rev-vdW-DF2 gives Al(C2H5)2(hfac) adsorbed on Al/Cu-terminated η2-CuAl(001) (axes b < c < a) (hfac: hexafluoroacetylacetonate) (remark: this method missed its lab check on binding energies) a harmonic Gibbs free energy of adsorption at 10 Pa and 200 °C of -1.28 eV, a harmonic Gibbs free energy of adsorption at 10 Pa and 300 °C of -0.95 eV and a harmonic Gibbs free energy of adsorption at 10 Pa and 400 °C of -0.62 eV.
PBEsol on HSE06 geometries predicts that Pt substituting for Mg (PtMg) in magnesium monoxide (space group Fm3̄m) (charge -1, spin 1/2, about D4h symmetry) has a spin population summed over all Mg atoms of 0.01 electrons, a spin population summed over all O atoms of 0.30 electrons and a spin population summed over all Pt atoms of 0.69 electrons.
HSE06 on r²SCAN+rVV10 geometries gives Hf₀.₇₅Zr₀.₂₅O₂ in the polar orthorhombic phase (space group Pca2_1, No. 29) with uncompensated V_O on 6.25% of O sites (σ = 0, Hf₂₄Zr₈O₆₀ SQS (one configuration), homogeneous P reversal through Pbcm, O anions traversing the metal planes) (remark: not checked against measurements) a ferroelectric switching barrier of 154.2 meV per formula unit.
r²SCAN with HSE06 band edges gives C at an interstitial site (Cᵢ) in m-zirconium(IV) oxide (remark: a lower state may be missing; such peaks were too low in GaN) a luminescence band maximum for radiative capture of a hole by the defect with charge -2 of 2.25 eV.
PBEsol ΔSCF on r²SCAN+rVV10 geometries gives a Si atom (bonded to 3 C and N; Si-C 1.86 to 1.88 Å, Si-N 1.88 Å) of intact adsorbed SiMe3(NHSiMe3) on bare β-Si₃N₄ (0001) surface (adsorbate coverage of 0.67 per nm²) (remark: its lab check passed, but had no case like this; the surface is metastable, as it has a lower form; at best metastable, as a reacted form is lower) a Si 2p3/2 binding energy (referenced to the vacuum level of the adsorbate-free surface, calibrated to one measured line) of 106.85 eV and a silicon 2p3/2 core-electron binding energy shift (ΔCEBE) from the same level in the substrate of 0.13 eV.
DFT-PBEsol gives ordered Mn-for-W substitution (1 per 16 W sites) in wolfram (space group Im3̄m) (charge-neutral W₁₅Mn cell with Pm-3m symmetry, uniaxial tensile loading along [100], all other stress components relaxed to zero) (remark: may be of another magnetic state) a true stress at 1% elongation of 3.79 GPa, a true stress at 2.5% elongation of 9.05 GPa, a true stress at 5% elongation of 16.7 GPa, a true stress at 7.5% elongation of 22.5 GPa, a true stress at 10% elongation of 25.7 GPa and a true stress at 12.5% elongation of 26.7 GPa.
ωB97M-V/SMD//B3LYP-D4 with no outer waters predicts that the aqueous equilibrium [Fe(CN)2(H2O)4]⁺ + CN⁻ ⇌ [Fe(CN)3(H2O)3] + H2O (ligand, in any protonation state: cyanide) (remark: this method missed its lab check; the method's mean absolute error on like measurements is 9.3 log units) has a decadic logarithm of the complexation constant at 25 °C of 17.6.
hybrid DFT (HSE06) predicts that Se substituting for O (SeO) in zircon-type hafnium(IV) silicate (atoms exchanged with reservoirs of the pure elements) (remark: not checked against measurements) has a formation energy with the Fermi level at midgap of 7.30 eV, a stable charge state q at midgap E_F of 0.00 e, a defect formation energy of the +4 charge state for E_F at the valence band edge of -0.64 eV, a defect formation energy of the +2 charge state for E_F at the valence band edge of 3.16 eV, a defect formation energy of the +1 charge state for E_F at the valence band edge of 5.15 eV and a defect formation energy of the 0 charge state for E_F at the valence band edge of 7.30 eV.
PW6B95-D3(BJ)//ωB97X-D3(BJ) predicts that the vapor-phase conversion of Pt(CH₃)₂(CO) into Pt(SiH₂Cl)(CH₃)₂Cl(CO) via SiH₂Cl₂ oxidative addition (remark: the same calculation in ωB97M-V missed its lab check on transition metals' reaction enthalpies) has a 298 K reaction enthalpy of -34.0 kJ/mol.
DFT (r2SCAN) predicts that Na diffusing by the vacancy mechanism in iridium monosilicide (space group Pnma) (replacing silicon, paired with a silicon vacancy, b the shortest and c the longest axis) has a net Bader charge of the Na atom in the transition state of 0.75 e, a magnetic moment of Na at the transition state of 0 μ_B, a defect relaxation volume in the saddle-point configuration of 4.9 Å^3, a shortest Na–Si separation in the transition-state geometry of 2.51 Å and a shortest Na–Ir separation in the transition-state geometry of 2.52 Å.
DFT (r2SCAN) gives BP (F-43m) with S replacing 1.56% of the P atoms (6.7×10²⁰ cm⁻³) (neutral dopants arranged periodically, fixed undoped r2SCAN cell, without spin-orbit interaction) (remark: not checked against measurements) a number of free electrons per dopant atom of 1.
LAK + Landauer transport gives Si solute at the fcc Al Σ5 (001) twist boundary (substituted for Al, areal solute concentration 1.25 atoms/nm²) (remark: the same calculation in r2SCAN missed its lab check on pure metals' clean boundaries; the solute changed the boundary's structure; may not be converged) an added area-specific resistance vs. the undoped boundary of 0.011 fΩ m², a Sharvin-corrected specific resistance of 0.314 fΩ m², an average reflection probability R of 31.1 % and an area-normalized Landauer conductance of 0.9913 ×10¹⁵ S/m².
RPBE//rev-vdW-DF2 gives the reaction Ru(acac)2(CO)₂* → Ru(acac)2(CO)* + CO* on Ru(0001) precovered with 15.7 Zn per nm² (1.59 nm² cell, acac: acetylacetonate) an apparent activation energy relative to the gas-phase reactant of 3.60 eV.
r²SCAN+rVV10 gives a shorted capacitor of tetragonal (P4mm) KNbO3 (001) between V(001) electrodes (16 cation planes thick, ending in NbO2 below and KO above, bcc V strained to fit the film, abrupt single-domain model, polarized away from the top interface, reached by spontaneous reversal from the opposite polarity) (remark: not checked against measurements) a mean cation–anion relative polar displacement along the plane normal in the bulk of 0.14 Å.
r²SCAN+rVV10 gives the band of the bend of OH bonded to Ga and In (the 3rd highest in wavenumber of 4 such; one mode per cell) at the reacting site before the step O-SiH2(NEt2)* + H2O → O-SiH2(OH)* + HNEt2 (earlier: SiH2(NEt2)2 binds at O-H and loses NEt2 as HNEt2) on amorphous InGaZnO4 with 6.9 OH per nm² (1.2 nm² cell) (remark: not checked against measurements; one small patch, and a learned potential made the glass) an integrated IR absorption intensity per cell, polarised along the surface normal of 8.0 km/mol.
DFT (LDA) gives a parallel bilayer of GaSe-type AlS on HfS2 midway between AbC AbbA and AbC BccB stacking (stacking listed bottom to top, anions in uppercase, layers strained to a common in-plane lattice constant) (remark: not checked against measurements) an energy relative to AbC AbbA stacking of 21.43 meV per unit cell, an interlayer separation measured between the facing planes of atoms of 3.065 Å and an out-of-plane potential difference (top minus bottom, in vacuum) of 108.7 mV.
ωB97X-D3(BJ) gives the gas-phase insertion Pt(CH3)2(CO)2 + SiCl2 → Pt(SiCl2CH3)(CH3)(CO)2 a ΔS‡(298 K, 1 bar) relative to separated reactants on the singlet surface of -188.0 J/(mol K) and a ZPE correction to the singlet barrier height measured from the isolated reactants of 4.2 kJ/mol.
PBEsol on r²SCAN geometries gives one impact of a neutral 25 eV He atom on surface-fluorinated monoclinic HfO₂(1̄11) (F areal density 18.3 nm⁻²) (normal incidence aimed 1.14 Å from F and 1.30 Å from Hf, these being 1.0 Å above and 0.5 Å below the top respectively, slab at 0 K, at F_max on the projectile) (remark: not checked against measurements; one trajectory, not a mean) a potential energy referenced to the undisturbed surface and a distant projectile of 16.03 eV.
HSE06 on r²SCAN+rVV10 geometries gives polar orthorhombic (Pca21) Hf₀.₅Zr₀.₅O₂ with Ti on 12.5% of the cation sites ((001) thin film, -2% epitaxial strain, one Hf₁₄Zr₁₄Ti₄O₆₄ SQS supercell, lowest unconstrained path found for ferroelectric switching of 32 f.u.) (remark: not checked against measurements; the path passes a structure below both polar states) a ferroelectric switching barrier of 25.0 meV per formula unit.
DFT (r2SCAN) predicts that an O atom (bonded to 1 In and 3 Zn; 3.22 Å from the defect) at an O vacancy holding one H (charge -1; as H on metal; the missing O was bonded to 2 In, 1 Ga and 1 Zn; nearest metals Zn at 1.9 Å, In at 2.3 Å, In at 2.3 Å, Ga at 2.5 Å and In at 3.4 Å) in non-crystalline In–Ga–Zn oxide with [In]:[Ga]:[Zn] = 1:2:1 (remark: such values missed their lab check; a learned potential made the glass; it may ionize in a larger cell; metals trap two of the electrons, and in HSE06 such forms are almost never as stable as charge +1) has a ¹⁷O quadrupole coupling constant (C_Q) of -2.14 MHz and an asymmetry parameter η of the electric field gradient tensor of 0.88.
r²SCAN+rVV10 predicts that a supported Pd_5 cluster on 1L PtSe₂ (1T polytype) (lowest-energy structure found, unreacted with the surface) (remark: this method missed its lab check; rests on an intact structure that is metastable against reacting with the surface; this method wrongly makes the bulk metal magnetic) has an energy per atom relative to the bulk metal of 1.37 eV.
r²SCAN on HSE06 geometries gives a pair made of Mg substituting for Si and B substituting for Si (MgSi–BSi) in 4H-carborundum (4H polytype, charge -2, spin 1/2, on the quasi-cubic site of Si and the quasi-cubic site of Si, about C1 symmetry, nucleus: C with 4 Si at 1.87 to 1.90 Å, 2.88 Å from the atom with the most spin) an atomic spin population (Voronoi partitioning) of 0.056 electrons.
PBEsol ΔSCF on r²SCAN+rVV10 geometries gives a Cl atom (in ClH2Si; bonded to Si) of the adsorbed product of the step O-H* + SiH2Cl2 → O-SiH2Cl* + HCl on hydroxylated anatase TiO₂ (001) facet with 4.7 singly coordinated OH groups per nm² (adsorbate coverage of 0.78 per nm²) (remark: not checked against measurements; the real surface's full reconstruction is left out; the product may have lower forms) a Cl 2p3/2 core-electron binding energy shift (ΔCEBE) relative to Cl bound to Si in an isolated SiH₂Cl₂ molecule of -1.39 eV.
HSE06 on r²SCAN geometries gives an O atom (bonded to 1 In, 1 Ga and 2 Zn; 2.74 Å from the defect) at an O vacancy with one H 3.7 Å away (charge -1; as H on metal; the missing O was bonded to 2 Ga and 1 Zn; the metals nearest to the vacant site are Zn at 1.4 Å, In at 1.9 Å, Zn at 2.3 Å, Ga at 3.0 Å and Zn at 3.3 Å) in amorphous In-Ga-Zn oxide (In:Ga:Zn = 1:1:2) (remark: such values missed their lab check; a learned potential made the glass; metals trap two of the electrons, and in HSE06 such forms are almost never as stable as charge +1) a ¹⁷O quadrupole coupling constant (C_Q) of 3.82 MHz.